DFT results

HSE06 run on Ga3AlN4 (Fmm2) finished: calculated largest gap near EF = 3.611 eV, calculated HOMO-LUMO gap = 3.611 eV [lab value: Al0.25Ga0.75N (alloy): optical gap 4.2 eV (film, nanostructure, 10 K, approximate absorption edge, waveguide layer in GaN quantum dot heterostructure, photoluminescence excitation)]
PBEsol+DMFT run on wurtzite-stannite copper zinc silicon selenide, manganese substitutional on silicon (MnSi), 1 in every 4 substituted finished: maximum dynamically screened moment of a d shell in the paramagnetic state = 4.527 μ_B, max. instantaneous d moment = 4.588 μ_B
r²SCAN+SOC run on Mg6Pt2Ag (P-3m1) finished: electronic DOS in a window of about ±0.2 eV centered on the Fermi energy = 0.343 states/eV per atom
LDA run on WCo2Al (P4/mmm), (110) surface, 5.7 Å film (remark: doubtful: it includes the strain energy of another functional's geometry) finished: specific surface energy = 3.2 J/m2
optB86b-vdW run on alpha-trizinc divanadate (remark: doubtful: it includes the strain energy of another functional's geometry) finished: formation energy from the elements = -2.1 eV/atom
LDA run on (100) tetragonal Cs2MoOCl5 surface (I4mm), slab thickness = 14.3 Å (remark: doubtful: it includes the strain energy of another functional's geometry) finished: specific surface energy = 0.2 J/m2
r²SCAN+SOC run on tetragonal Ni9InSb2 (P4/mmm), gallium substitutional on indium (GaIn), 1 in every 4 substituted (remark: doubtful: it includes the strain energy of another functional's geometry) finished: substitutional energy = -0.7 eV
MN15-L run on LaP2 (Cc), Ba substituting for La (site 3 of 4), 1 in 8 finished: calculated largest gap near EF = 0.777 eV, calculated HOMO-LUMO gap = 0.000 eV
AM05 run on (11-20) rhombohedral LaNiO3 surface (R-3c), slab thickness = 8.1 Å (remark: doubtful) finished: work function φ = 5.3 eV
r2SCAN run on orthorhombic YSc6GaN8 (Pmm2) finished: lattice parameter along the a axis = 4.533 Å, unit cell dimension b = 4.545 Å, unit-cell edge length c = 9.053 Å
PBEsol run on (100) orthorhombic YSc2N3 surface (Cmcm), slab thickness = 11.4 Å finished: electron affinity = 2.6 eV
PET-OMat-S (machine-learned potential) run on trigonal IrRhCoCu (P3m1) finished: formation energy from the elements = 0.1 eV/atom